1. F-terminated Si(100)-(2×1) (one F per dimer atom), etch step (*Si)2(*SiF)CF → the surface without it + CF2(g) (CF2 leaving, with its neighbour's F; C in place of the reacting Si atom), A$_{cell}$ = 1.18 nm²: r2SCAN+rVV10 (remark: for the first to leave a perfect terrace; its k-points omit Γ, so the gap may be too wide) highest occupied level of the slab (after the step, with any gaseous product gone, relative to vacuum) -6.37 eV, lowest unoccupied level of the slab (after the step, with any gaseous product gone, relative to vacuum) -5.62 eV
2. NH$_{2}$-functionalized α-cristobalite SiO$_{2}$(101) (4.9 groups nm⁻²), in-plane cell area 1.63 nm²: HSE06-D3(BJ)//r2SCAN+rVV10 (remark: the slab has a lower form; the surface is metastable, as it has a lower form) highest occupied level of the slab (relative to vacuum) -6.70 eV, lowest unoccupied level of the slab (relative to vacuum) -0.61 eV
3. β-Si3N4(0001) with 6.0 OH and 6.0 NH per nm², etch step (*N)2SiF2 + H2O(g) → (*N)SiF2(OH) + *NH (H2O breaking the Si-N back bond; once the site has reacted with 1 HF; the site also has a dative bond to *NH2), 1.50 nm² cell: r2SCAN+rVV10 (remark: one edge is a state of the slab's back; the surface is metastable, as it has a lower form) highest occupied level of the slab (before the step, relative to vacuum) -6.40 eV, lowest unoccupied level of the slab (before the step, relative to vacuum) -1.81 eV
4. pristine monoclinic HfO$_{2}$(-111) slab after adding 6.9 HCl per nm² as adsorbate, 1.31 nm² slab cell: HSE06//r2SCAN+rVV10 (remark: a rebuilt layer, which a real surface needn't reach) highest occupied level of the slab (relative to vacuum) -8.60 eV, lowest unoccupied level of the slab (relative to vacuum) -3.65 eV